DFT results

| crystal | space group | system | theory | conduction band minimum below the vacuum level [eV] |
|---|---|---|---|---|
| oxovanadium(V) phosphate | - | neutral vanadium antisite on the P site in a sheet, supercell size: 28 atoms | PBEsol+U | 5.61 |
| (1 0 1) AlPo₂Tl surface | I4/mcm | t_film = 10.7 Å | DFT-PBEsol | 3.86 |
| (11-20) CuPSr surface | P-6m2 | t_film = 6.1 Å | DFT-PBEsol | 3.25 |
| (1 0 0) dibismuth triselenide surface | P2₁/m | t_film = 21.7 Å | HSEsol | 4.57 |
| (0 1 0) CdCl₃FRb₂ surface | Immm | t_film = 12.9 Å | DFT (r2SCAN) | 2.46 |
| Mg₈SiSn₃ | - | slab model of the (111) surface, approximately 12 Å thick, with Hg on the outermost Mg sites | HISS+SOC | 4.07 |
| (0 1 0) BiFrPb surface | Imm2 | t_film = 14.3 Å | DFT-PBEsol | 3.17 |
| (1 0 0) sodium carbodiimide surface | C2/m | t_film = 9.5 Å | sX-LDA | 1.91 |
| (0 1 0) AsRhS surface | Pca2₁ | t_film = 11.5 Å | DFT (r2SCAN) | 4.64 |
| InGaF6 | R-3 | (11-20) surface, 12.9 Å film | DFT (LDA) | 6.86 |
| (1 0 0) CdLiPSe₄ surface | I-4 | t_film = 15.4 Å | HISS+SOC | 3.56 |
| neptunium(III) iodide | Cmcm | nanosheet, 1 layer thick | HSE06+D3(BJ) | 3.71 |